Computed values

## tetragonal TaAlBa$_{2}$O$_{6}$ in P4/mmm
PBE0@PBE results
theoretical VBM–CBM gap: 3.5 eV

## Ti3Ta3Ru4Cu2 in P-3m1, (10-10) surface, 3.8 Å film
PET-OMAD-S (machine-learned potential) results
surface energy γ: 2.3 J m⁻²

## hexagonal NbLiO$_{2}$ in P6$_{3}$/mmc, (11-20) surface, film 5.7 angstroms in thickness
r²SCAN+D3(BJ)-ATM results
electron affinity χ: 2.6 eV

## Al$_{2}$ZnO$_{4}$ spinel, $\mathrm{Ga_{Zn}}$, with 25% gallium
HSE03 results
remark: doubtful
total spin moment m$_{s}$ of the cell: 0.500 μB
largest local magnetic moment (spin contribution): 0.185 μB